DFT results

ordered In0.6Al0.4P in No. 44 | PET-MAD-S 1.6+D3(BJ) (machine-learned potential) | ΔEf -0.5 eV/atom
RbHgF in No. 129 | PET-MAD-S 1.6 (machine-learned potential) | ΔEf -1.8 eV/atom
Sr2ScNbO6 in No. 225 | GGA-PBEsol (remark: doubtful) | hole conductivity effective mass (directional harmonic mean) 1.266 mₑ
In3Al2GaSb6 in No. 157, (0001) in-plane biaxial strain of +0.75% | HSE06 | calculated band-gap energy 0.7 eV
ordered Al0.25In0.25Ga0.5As0.75Sb0.25 in No. 38 | HSE06 | conduction-band effective mass 0.06 mₑ
Sr2ZnPbTe4 in No. 10 | GGA-PBEsol | volume 32 Å3/atom
Zr3ON in No. 155 | SevenNet-0 (machine-learned potential) | minimum optical phonon frequency ω_min at the Γ point (imaginary modes negative) 104.9 cm-1
ordered Mg0.5Zn0.5O in No. 141 | LDA | volume 9 Å3/atom
NaHS in P21/m | r²SCAN | calculated band-gap energy 4.0 eV
Al6TeO12 in No. 148 | HSE06 | calculated Eg^dir 5.689 eV | hole conductivity effective mass (directional harmonic mean) 1.146 mₑ | isotropic shear modulus μ (Hill approximation) 123.9 GPa | VRH Young's modulus 316.7 GPa | elastic stiffness constant C11 406.7 GPa | elastic stiffness constant C12 142.3 GPa
ordered Ba0.25Sr0.75AgP0.5As0.5 in No. 8 | r²SCAN | hole conductivity effective mass (directional harmonic mean) 0.075 mₑ | maximum zone-centre vibrational frequency of the computational cell 268.2 cm-1 | ΔH_mix relative to Sr2Ag2PAs (P-6m2) and Ba2Ag2PAs (P-6m2) 5.050 meV/atom
Sc3GaAlN5 in R3m, -3% uniaxial strain along [0001] | r²SCAN (remark: without LO-TO splitting) | top zone-centre optical mode 800 cm-1